Simulation summary

hydroxylated monoclinic HfO<sub>2</sub>(-111) with 2.3 terminal OH and 2.3 bridging OH per nm², one impact of a neutral 25 eV Ar atom, incident along the normal, aimed at a point 0.1 Å from the highest Hf atom, on a line that passes 1.78 Å from O 0.7 Å below the top and 0.10 Å from Hf 1.7 Å below the top, slab at 0 K by r2SCAN molecular dynamics (remark: not checked against measurements; one trajectory, not a mean) → number of substrate bonds left broken 0.00
pristine Ru(0001), one impact of a neutral 25 eV Ar atom, normal incidence, aim line 1.49 Å off one topmost Ru and 1.54 Å off a second topmost Ru, 0 K by r2SCAN molecular dynamics (remark: not checked against measurements; one trajectory, not a mean) → number of substrate bonds left broken 0.00
Si(111)-H (one H per top Si atom) with Cl substituted for H at 5.2 nm⁻², one impact of a neutral 50 eV Ar atom, θ<sub>i</sub> = 0°, b = 1.16 Å from Cl at +2.0 Å and 1.16 Å from Si at −0.1 Å relative to the top, T<sub>slab</sub> = 0 K by r2SCAN molecular dynamics (remark: not checked against measurements; a longer run might end differently; the slab is thin for this impact; one trajectory, not a mean) → number of ruptured slab bonds left unhealed between the remaining atoms after relaxation 24, number of bonds formed in the slab between the remaining atoms after relaxation 27
bare Mo(110), one impact of a neutral 25 eV Ne atom, incident along the normal, aimed at a point 0.1 Å from the highest Mo atom, on a line that passes 0.10 Å from Mo at the top and 1.47 Å from Mo 2.1 Å below the top, slab at 0 K by r2SCAN molecular dynamics (remark: not checked against measurements; one trajectory, not a mean) → number of substrate bonds left broken 0.00
tungsten (110) after deposition of 14.2 F per nm² onto the bare surface, one impact of a neutral 25 eV Ar atom, incident normally, aim point 0.1 Å from the uppermost atom, F, path passing F 1.6 Å above the top at 0.08 Å and W at the top at 1.37 Å, slab at 0 K by r2SCAN molecular dynamics (remark: not checked against measurements; one trajectory, not a mean) → number of substrate bonds left broken 0.00
Ge(100)-(2×1), with one Cl on each dimer atom, one impact of a neutral 25 eV Ar atom, incident along the normal, on a line that passes 0.71 Å from Ge 2.6 Å below the top and 1.29 Å from Ge 4.0 Å below the top, slab at 0 K by r2SCAN molecular dynamics (remark: not checked against measurements; one trajectory, not a mean) → number of ruptured slab bonds left unhealed between the remaining atoms after relaxation 4, number of bonds formed in the slab between the remaining atoms after relaxation 4
Si<sub>0.5</sub>Ge<sub>0.5</sub>(100)-(2×1):Cl surface with one Cl bonded to each dimer atom, one impact of a neutral 35 eV Ar atom, incidence 0° from the normal, target 0.1 Å from the centre of the widest open gap between the top atoms, straight path 1.85 Å from Ge located 1.2 Å below the top and 0.23 Å from Ge located 2.5 Å below the top, T<sub>slab</sub> = 0 K by r2SCAN molecular dynamics (remark: not checked against measurements; the slab is thin for this impact; one trajectory, not a mean) → number of ruptured slab bonds left unhealed between the remaining atoms after relaxation 3, number of bonds formed in the slab between the remaining atoms after relaxation 8